First-principles data

adsorbate-free Pt(111) surface, ordered monolayer of the sulfonic acid C4H10O3S (R-SO3H → RSO3* + ½ H2, R = butyl), surface density 4.28 molecules per nm², 2 in each cell; BEEF-vdW on rev-vdW-DF2 geometries (remark: not checked against measurements); bare-substrate work function: 5.92 eV
adsorbate-free Cu(110) surface, ordered monolayer of the carboxylic acid C9H18O2 (R-COOH → RCOO* + ½ H2, R = octyl), surface density 5.58 molecules per nm², 1 in each cell; rev-vdW-DF2 (remark: not checked against measurements); bare-substrate work function: 4.74 eV
adsorbate-free Ir(111) surface, ordered monolayer of the carboxylic acid C8H8O2 (R-COOH → RCOO* + ½ H2, R = benzyl), surface density 5.24 molecules per nm², 2 in each cell; BEEF-vdW on rev-vdW-DF2 geometries (remark: not checked against measurements); bare-substrate work function: 5.72 eV
adsorbate-free NiAl(110), ordered monolayer of the alkyne C10H18 (R-C≡CH → RCC* + ½ H2, R = octyl), surface density 4.33 molecules per nm², 1 in each cell; optB88-vdW on rev-vdW-DF2 geometries (remark: not checked against measurements; noisy by about 0.05 eV); bare-substrate work function: 4.91 eV
adsorbate-free Ag(111) surface, ordered monolayer of the phosphonic acid C7H9O3P (R-PO(OH)2 → RPO3H* + ½ H2, R = benzyl), surface density 3.97 molecules per nm², 2 in each cell; optB88-vdW on rev-vdW-DF2 geometries (remark: not checked against measurements; noisy by about 0.05 eV); bare-substrate work function: 4.81 eV
adsorbate-free RuAl(110), ordered monolayer of the phosphonic acid C11H23O3P (R-PO(OH)2 → RPO3H* + ½ H2, R = undec-10-enyl), surface density 3.19 molecules per nm², 2 in each cell; optB88-vdW on rev-vdW-DF2 geometries (remark: not checked against measurements; r2SCAN+rVV10's magnetism here may be an artefact; noisy by about 0.05 eV); bare-substrate work function: 4.92 eV
adsorbate-free Ni(111) surface, ordered monolayer of the amine C6H7N (R-NH2 → RNH2*, R = phenyl), surface density 4.81 molecules per nm², 2 in each cell; optB88-vdW on rev-vdW-DF2 geometries (remark: not checked against measurements; noisy by about 0.05 eV); bare-substrate work function: 5.38 eV
bare θ-TaN(0001), ending in Ta, ordered monolayer of the amine C8H19N (R-NH2 → RNH2*, R = octyl), 3.84 molecules per nm², 2 per cell; BEEF-vdW on rev-vdW-DF2 geometries (remark: not checked against measurements); bare-substrate work function: 5.25 eV
bare TiN(100), ordered monolayer of the amine C10H6F17N (R-NH2 → RNH2*, R = 1H,1H,2H,2H-perfluorodecyl), 2.8 molecules per nm², 1 per cell; optB88-vdW on rev-vdW-DF2 geometries (remark: not checked against measurements; noisy by about 0.05 eV); bare-substrate work function: 3.19 eV
adsorbate-free Rh(111) surface, ordered monolayer of the thiol C11H24S (R-SH → RS* + ½ H2, R = undecyl), surface density 5.36 molecules per nm², 1 in each cell; optB88-vdW on rev-vdW-DF2 geometries (remark: not checked against measurements; noisy by about 0.05 eV); bare-substrate work function: 5.47 eV
bare β-Mo2N-type tetragonal W2N(001), ordered monolayer of the thiol C12H26S (R-SH → RS* + ½ H2, R = dodecyl), surface density 3.64 molecules per nm², 2 in each cell; BEEF-vdW on rev-vdW-DF2 geometries (remark: not checked against measurements); bare-substrate work function: 4.18 eV
adsorbate-free Al(111) surface, ordered monolayer of the phosphonic acid C12H11O3P (R-PO(OH)2 → RPO3H* + ½ H2, R = biphenyl-4-yl), surface density 3.63 molecules per nm², 1 in each cell; rev-vdW-DF2 (remark: not checked against measurements); bare-substrate work function: 4.25 eV
adsorbate-free Ti(0001) surface, ordered monolayer of the phosphonic acid C18H39O3P (R-PO(OH)2 → RPO3H* + ½ H2, R = octadecyl), surface density 4.49 molecules per nm², 1 in each cell; optB88-vdW on rev-vdW-DF2 geometries (remark: not checked against measurements; r2SCAN+rVV10's magnetism here may be an artefact; noisy by about 0.05 eV); bare-substrate work function: 4.59 eV
adsorbate-free RuO2(110), ordered monolayer of the alcohol C4H10O (R-OH → RO* + H*, R = butyl, H* on a surface anion), surface density 3.4 molecules per nm², 2 in each cell; r2SCAN+rVV10 on rev-vdW-DF2 geometries (remark: not checked against measurements; r2SCAN+rVV10's magnetism here may be an artefact); bare-substrate work function: 5.62 eV
adsorbate-free Re(0001) surface, ordered monolayer of the phosphonic acid C4H11O3P (R-PO(OH)2 → RPO3H* + ½ H2, R = butyl), surface density 5.08 molecules per nm², 1 in each cell; optB88-vdW on rev-vdW-DF2 geometries (remark: not checked against measurements; noisy by about 0.05 eV); bare-substrate work function: 5.25 eV
adsorbate-free Nb(110) surface, ordered monolayer of the carboxylic acid C19H38O2 (R-COOH → RCOO* + ½ H2, R = octadecyl), surface density 5.21 molecules per nm², 2 in each cell; BEEF-vdW on rev-vdW-DF2 geometries (remark: not checked against measurements); bare-substrate work function: 4.68 eV
adsorbate-free Co(0001) surface, ordered monolayer of the carboxylic acid C7H5F9O2 (R-COOH → RCOO* + ½ H2, R = 1H,1H,2H,2H-perfluorohexyl), surface density 2.72 molecules per nm², 1 in each cell; optB88-vdW on rev-vdW-DF2 geometries (remark: not checked against measurements; noisy by about 0.05 eV); bare-substrate work function: 5.23 eV
bare CoSi2(111), ending in a Si-Co-Si trilayer, ordered monolayer of the phosphonic acid C8H19O3P (R-PO(OH)2 → RPO3H* + ½ H2, R = octyl), surface density 4.1 molecules per nm², 2 in each cell; r2SCAN+rVV10 on rev-vdW-DF2 geometries (remark: not checked against measurements); bare-substrate work function: 5.34 eV
bare Ta(110), ordered monolayer of the amine C10H6F17N (R-NH2 → RNH2*, R = 1H,1H,2H,2H-perfluorodecyl), 3.26 molecules per nm², 1 per cell; optB88-vdW on rev-vdW-DF2 geometries (remark: not checked against measurements; noisy by about 0.05 eV); bare-substrate work function: 4.97 eV
adsorbate-free ZrN(100), ordered monolayer of the thiol C12H26S (R-SH → RS* + ½ H2, R = dodecyl), surface density 4.77 molecules per nm², 1 in each cell; optB88-vdW on rev-vdW-DF2 geometries (remark: not checked against measurements; noisy by about 0.05 eV); bare-substrate work function: 2.71 eV